Computed values

* amorphous In-Ga-Zn oxide (In:Ga:Zn = 2:3:1), Ga atom (neighbours O at 1.88, 1.88 and 1.88 Å; nearest metal Ga at 3.01 Å; 2.19 Å from the defect) with the most spin in its sphere at an O vacancy (charge +1; the missing O was bonded to 2 Ga and 1 Zn; nearest metals Ga at 1.8 Å, Zn at 2.1 Å, Ga at 2.2 Å, Zn at 2.8 Å and Ga at 3.2 Å): LAK on r2SCAN geometries (remark: a learned potential made the glass; it may ionize in a larger cell; this form is never the stable one in HSE06) site-projected s spin magnetisation (PAW sphere) 0.141 electrons, spin-up minus spin-down p occupancy of the atom's PAW sphere 0.094 electrons, d-projected spin population within the atomic PAW sphere 0.004 electrons
* reduced-density amorphous InGaZnO₄ (ρ = 5.24 g cm⁻³), O atom (neighbours Ga at 1.87 Å (which has 3 O), Ga at 2.01 Å (5 O), In at 2.02 Å (4 O); 3.29 Å from the defect) at an O vacancy (charge +1; the missing O was bonded to 1 Ga and 3 Zn; nearest metals Ga at 1.8 Å, Zn at 2.5 Å, Zn at 2.5 Å, Zn at 2.7 Å and Zn at 3.7 Å): r2SCAN meta-GGA (remark: a learned potential made the glass; this form is never the stable one in HSE06) site-projected s spin magnetisation (PAW sphere) 0.006 electrons, spin-up minus spin-down p occupancy of the atom's PAW sphere 0.044 electrons
* a-In-Ga-O (cation ratio In:Ga = 2:1), In atom (neighbours O at 2.00, 2.07, 2.12, 2.15, 2.34 and 2.45 Å; nearest metal In at 2.96 Å; 5.21 Å from the defect) at an O vacancy (charge +1; the missing O was bonded to 2 In and 1 Ga; nearest metals Ga at 1.8 Å, In at 2.2 Å, In at 2.6 Å, In at 3.2 Å and In at 3.4 Å): HSE06 on r2SCAN geometries (remark: a learned potential made the glass; it may ionize in a larger cell; this form is never the stable one in HSE06) site-projected s spin magnetisation (PAW sphere) 0.004 electrons, spin-up minus spin-down p occupancy of the atom's PAW sphere 0.002 electrons, d-projected spin population within the atomic PAW sphere 0.001 electrons
* amorphous In-Ga-Zn oxide (In:Ga:Zn = 2:1:1), O atom (neighbours Ga at 1.93 Å (which has 4 O), In at 2.16 Å (5 O), In at 2.25 Å (6 O), In at 2.38 Å (4 O); 2.67 Å from the defect) at an O vacancy (charge +1; the missing O was bonded to 3 In and 1 Zn; nearest metals In at 1.4 Å, In at 2.5 Å, In at 2.6 Å, Zn at 2.6 Å and Zn at 3.6 Å): r2SCAN meta-GGA (remark: a learned potential made the glass; it may ionize in a larger cell; this form is never the stable one in HSE06) site-projected s spin magnetisation (PAW sphere) 0.011 electrons, spin-up minus spin-down p occupancy of the atom's PAW sphere 0.041 electrons
* In-Ga-Zn oxide (amorphous, 1:2:1 metal atomic ratio), Zn atom (neighbours O at 1.94, 1.97, 2.01 and 2.05 Å; nearest metal In at 2.96 Å; 4.78 Å from the defect) at an O vacancy holding two H (charge +1; as H2; the missing O was bonded to 1 In, 1 Ga and 1 Zn; nearest metals Ga at 2.0 Å, Zn at 2.0 Å, In at 2.9 Å, Ga at 3.1 Å and Ga at 3.2 Å): HSE06 on r2SCAN geometries (remark: a learned potential made the glass; this form is never the stable one in HSE06) site-projected s spin magnetisation (PAW sphere) 0.003 electrons, spin-up minus spin-down p occupancy of the atom's PAW sphere 0.002 electrons, d-projected spin population within the atomic PAW sphere 0.001 electrons
* amorphous Ga-Zn oxide (Ga:Zn = 1:5), Ga atom (neighbours O at 1.80, 1.83 and 1.89 Å; nearest metal Ga at 2.67 Å; 1.67 Å from the defect) with the most spin in its sphere at an O vacancy (charge +1; the missing O was bonded to 2 Ga and 1 Zn; nearest metals Ga at 1.4 Å, Ga at 1.7 Å, Zn at 2.6 Å, Zn at 3.1 Å and Zn at 3.2 Å): HSE06 on r2SCAN geometries (remark: a learned potential made the glass; the structure isn't a minimum in HSE06; this form is never the stable one in HSE06) site-projected s spin magnetisation (PAW sphere) 0.047 electrons, spin-up minus spin-down p occupancy of the atom's PAW sphere 0.097 electrons, d-projected spin population within the atomic PAW sphere 0.016 electrons
* In-Ga-Zn oxide (amorphous, 1:3:2 metal atomic ratio), O atom (neighbours Ga at 1.85 Å (which has 4 O), Zn at 1.89 Å (4 O), In at 2.16 Å (4 O); 2.81 Å from the defect) at an O vacancy (charge +1; the missing O was bonded to 2 In and 2 Zn; nearest metals In at 2.0 Å, Zn at 2.1 Å, Zn at 2.3 Å, In at 2.8 Å and Zn at 3.2 Å): HSE06 on r2SCAN geometries (remark: a learned potential made the glass; this form is never the stable one in HSE06) site-projected s spin magnetisation (PAW sphere) 0.013 electrons, spin-up minus spin-down p occupancy of the atom's PAW sphere 0.057 electrons
* amorphous Ga2O3, O atom (neighbours Ga at 1.82 Å (which has 3 O), Ga at 1.87 Å (4 O), Ga at 1.99 Å (5 O); 3.69 Å from the defect) at interstitial H (charge 0; as a hydroxyl; nearest metals Ga at 2.2 Å, Ga at 2.6 Å, Ga at 2.7 Å, Ga at 2.7 Å and Ga at 2.7 Å): LAK on r2SCAN geometries (remark: a learned potential made the glass; this form is never the stable one in HSE06) site-projected s spin magnetisation (PAW sphere) 0.007 electrons, spin-up minus spin-down p occupancy of the atom's PAW sphere 0.055 electrons
* amorphous Ga-Zn oxide (Ga:Zn = 2:1), Ga atom (neighbours O at 1.83, 1.86 and 1.88 Å; nearest metal Ga at 3.12 Å; 1.86 Å from the defect) with the most spin in its sphere at an O vacancy (charge +1; the missing O was bonded to 3 Ga; nearest metals Ga at 1.9 Å, Ga at 2.1 Å, Ga at 2.4 Å, Ga at 2.8 Å and Zn at 3.1 Å): HSE06 on r2SCAN geometries (remark: a learned potential made the glass; this form is never the stable one in HSE06) site-projected s spin magnetisation (PAW sphere) 0.097 electrons, spin-up minus spin-down p occupancy of the atom's PAW sphere 0.097 electrons, d-projected spin population within the atomic PAW sphere 0.012 electrons
* amorphous In-Zn oxide (In:Zn = 1:3), In atom (neighbours O at 2.03, 2.08, 2.09 and 2.11 Å; nearest metal Zn at 2.98 Å; 2.65 Å from the defect) at interstitial H (charge 0; as H on metal; nearest metals Zn at 1.7 Å, Zn at 1.9 Å, In at 2.1 Å, In at 2.7 Å and Zn at 3.1 Å): r2SCAN meta-GGA (remark: a learned potential made the glass; the structure isn't a minimum in HSE06; this form is never the stable one in HSE06) site-projected s spin magnetisation (PAW sphere) -0.002 electrons, spin-up minus spin-down p occupancy of the atom's PAW sphere -0.002 electrons, d-projected spin population within the atomic PAW sphere 0.000 electrons
* In-Ga-Zn oxide (amorphous, 1:3:6 metal atomic ratio), Zn atom (neighbours O at 1.93, 1.98 and 2.03 Å; H at 1.73 Å; nearest metal Zn at 3.04 Å; 1.73 Å from the defect) at an O vacancy holding one H (charge 0; as H on metal; the missing O was bonded to 1 Ga and 3 Zn; nearest metals Ga at 1.8 Å, Zn at 1.9 Å, Zn at 2.4 Å, Zn at 2.7 Å and Ga at 2.9 Å): LAK on r2SCAN geometries (remark: a learned potential made the glass; it may ionize in a larger cell; this form is never the stable one in HSE06) site-projected s spin magnetisation (PAW sphere) 0.019 electrons, spin-up minus spin-down p occupancy of the atom's PAW sphere 0.019 electrons, d-projected spin population within the atomic PAW sphere 0.004 electrons
* amorphous In-Ga-Zn oxide (In:Ga:Zn = 2:1:2), Zn atom (neighbours O at 1.94, 1.94, 1.99 and 2.27 Å; H at 1.70 Å; nearest metal In at 3.02 Å; 1.7 Å from the defect) at interstitial H (charge 0; as H on metal; nearest metals Zn at 1.7 Å, Zn at 2.8 Å, Ga at 2.9 Å, In at 3.2 Å and In at 3.3 Å): r2SCAN meta-GGA (remark: a learned potential made the glass; the structure isn't a minimum in HSE06; this form is never the stable one in HSE06) site-projected s spin magnetisation (PAW sphere) -0.001 electrons, spin-up minus spin-down p occupancy of the atom's PAW sphere 0.013 electrons, d-projected spin population within the atomic PAW sphere 0.085 electrons
* In-Ga-Zn oxide (amorphous, 3:2:1 metal atomic ratio), In atom (neighbours O at 2.16, 2.17, 2.18, 2.20, 2.22 and 2.31 Å; nearest metal Zn at 3.20 Å; 4.37 Å from the defect) at an O vacancy (charge +1; the missing O was bonded to 2 In and 1 Ga; nearest metals In at 1.8 Å, In at 2.1 Å, Ga at 2.3 Å, In at 3.0 Å and Ga at 3.4 Å): r2SCAN meta-GGA (remark: a learned potential made the glass; it may ionize in a larger cell; this form is never the stable one in HSE06) site-projected s spin magnetisation (PAW sphere) 0.003 electrons, spin-up minus spin-down p occupancy of the atom's PAW sphere 0.000 electrons, d-projected spin population within the atomic PAW sphere 0.000 electrons
* a-In-Zn-O (cation ratio In:Zn = 1:2), In atom (neighbours O at 2.13, 2.13, 2.14, 2.27 and 2.29 Å; nearest metal In at 2.98 Å; 2.21 Å from the defect) at an O vacancy (charge +1; the missing O was bonded to 2 In and 2 Zn; nearest metals In at 2.0 Å, Zn at 2.1 Å, In at 2.2 Å, Zn at 2.9 Å and Zn at 3.5 Å): HSE06 on r2SCAN geometries (remark: a learned potential made the glass; it may ionize in a larger cell; this form is never the stable one in HSE06) site-projected s spin magnetisation (PAW sphere) 0.037 electrons, spin-up minus spin-down p occupancy of the atom's PAW sphere 0.023 electrons, d-projected spin population within the atomic PAW sphere 0.007 electrons
* a-Ga-Zn-O (cation ratio Ga:Zn = 1:1), Ga atom (neighbours O at 1.83, 1.83, 1.90 and 1.90 Å; nearest metal Zn at 3.07 Å; 7.18 Å from the defect) at an O vacancy holding one H (charge 0; as H on metal; the missing O was bonded to 1 Ga and 3 Zn; nearest metals Zn at 2.0 Å, Zn at 2.0 Å, Ga at 2.0 Å, Zn at 2.1 Å and Zn at 3.6 Å): HSE06 on r2SCAN geometries (remark: a learned potential made the glass; this form is never the stable one in HSE06) site-projected s spin magnetisation (PAW sphere) 0.005 electrons, spin-up minus spin-down p occupancy of the atom's PAW sphere 0.006 electrons, d-projected spin population within the atomic PAW sphere 0.001 electrons
* a-In-Ga-O (cation ratio In:Ga = 1:5), Ga atom (neighbours O at 1.84, 1.84, 1.86 and 1.89 Å; nearest metal Ga at 2.92 Å; 4.32 Å from the defect) at an O vacancy (charge +1; the missing O was bonded to 1 In and 2 Ga; nearest metals Ga at 1.8 Å, In at 2.0 Å, Ga at 2.5 Å, Ga at 3.4 Å and Ga at 3.5 Å): LAK on r2SCAN geometries (remark: a learned potential made the glass) site-projected s spin magnetisation (PAW sphere) 0.005 electrons, spin-up minus spin-down p occupancy of the atom's PAW sphere 0.005 electrons, d-projected spin population within the atomic PAW sphere 0.001 electrons